DFT results

Q: What does r2SCAN+rVV10 give for MgGa2SiN4 (Pmn21) (temperature: 300, grain: 20)?
A: The maximum directional lattice thermal conductivity at 300 K from the Boltzmann transport equation with r2SCAN is 81.08 W/(m K), the mean κ_lat at 300 K with no phonon–isotope scattering (r2SCAN phonon BTE) is 80.03 W/(m K), the relative weight of four-phonon processes in the scattering of heat-conducting phonons at 300 K (r2SCAN Boltzmann transport) is 2.1 %, the MFP below which phonons contribute 50% of κ_lat at 300 K (r²SCAN, BTE) is 439.9 nm, the BTE-calculated LTC along the a axis at 300 K using r2SCAN is 81.08 W/(m K) and the b-axis κl at T = 300 K obtained by solving the BTE with the r²SCAN functional is 70.86 W/(m K).

Task: estimate the DFT-HSE06 result for KCuS (Pnma).
Answer: theoretical minimum vertical gap between the valence and conduction bands 3.09 eV, calculated density 2.46 g/cm^3 and E_compound − E_competing phases -42 meV/atom